DFT results

Q: What does r²SCAN+rVV10 give for HfS$_2$(0001) (P$\bar{3}$m1)/ZnSiO$_3$(110) (C2/c)?
A: The work of separation is 0.46 J/m², the shortest distance across is 2.07 Å and the interface dipole is -0.19 eV.